First-principles data

Q: What does PBE+D3(BJ) give for SnZnO₂ (P4mm, no. 99)?
A: The volume is 16.0 Å³/atom.

Task: estimate the PBE result for Pb3HfTi2O9 (P4/mmm).
Answer: volume 13.2 Å³/atom

Task: estimate the PW91 result for NaZn₂ (P6/mmm, no. 191) (at 4 gigapascals).
Answer: volume 17.0 Å³/atom

Q: What does PBEsol give for GeSi₆ (R3m, no. 160) (+1% biaxial strain parallel to (0001))?
A: The volume is 20.7 Å³/atom.